1. BaCdO2 (P4/mmm): PBE+D3 (remark: doubtful: the cell and its end members may not have kept one structure) formation energy referenced to the Fm-3m phases of CdO and BaO 206.6 meV per atom
2. Ba<sub>3</sub>CdO<sub>4</sub> (Pm-3m, No. 221): PET-OMAD-S (machine-learned potential) (remark: doubtful: the cell and its end members may not have kept one structure) formation energy referenced to the Fm-3m phases of CdO and BaO 118.6 meV per atom